Computed values

Crystal  Space group  System  Method  Remark  Result
CaMg₂As₂  No. 164  interstitial hydrogen  DD-RSH-CAM  -  transition level above valence band (+1/-1) 1.10 eV; transition level below conduction band (+1/-1) 1.01 eV
PtGa  P213  (210) surface, ending in PtGa over PtGa and PtGa  r2SCAN  -  tensile surface stress averaged over directions 3.2 N/m
CaZr(SO₄)₃  No. 161  nitrogen on the oxygen site, crystallographic site 18b, atomic coordinates (0.19, 0.45, 0.32)  HSE06  -  transition level above valence band (+1/0) 1.19 eV; transition level below conduction band (+1/0) 4.71 eV; transition level above valence band (0/-1) 2.38 eV; transition level below conduction band (0/-1) 3.52 eV
osmium tetrabromide  No. 61  (011) facet, top layer Br (out of OsBr₃), then Br (out of OsBr₃), OsBr₂ (out of OsBr₃), Br, OsBr₂ (out of OsBr₃) and Br, from the bulk band edges  r²SCAN+rVV10  -  ionization potential 6.04 eV
C₃H₉F₆N₃O₂V₂  No. 17  (110) facet, top layer HF, then HF and H₂F  r²SCAN+U+rVV10  -  filled surface states above valence top 0.47 eV; empty surface states below conduction bottom 0.31 eV; tensile surface stress averaged over directions -0.1 N/m
CaBi₂O₆  No. 162  (112̄1) facet, top layer half a plane of Bi, then O, from the bulk band edges  r2SCAN  -  ionization potential 6.78 eV
MgTi₂O₂(PO₄)₂  No. 14  native titanium interstitial  r²SCAN with HSE06 band edges  further charges may be stable  emission width at 300 K (electron capture at charge +3) 0.58 eV
CsNiCl3-type caesium cadmium bromide  -  native cadmium interstitial  r²SCAN+rVV10 with HSE06 band edges  further charges may be stable  unpaired electrons (charge +2) 0.00; unpaired electrons (charge +1) 1; unpaired electrons (charge 0) 0.00